We ran TASK on substitutional Al at a Si dangling-bond site back-bonded to three N atoms near the SiO$_2$/Si$_3$N$_4$ interface (in the amorphous Si$_3$N$_4$, 2.0 Å away from interface 1) (remark: one site in one model; shallow levels aren't counted) and found that its stable charge state at the a-Si$_3$N$_4$ VBM is 0.00 e and its stable defect charge for the Fermi level at the bottom of the conduction band of amorphous Si$_3$N$_4$ is -3 e.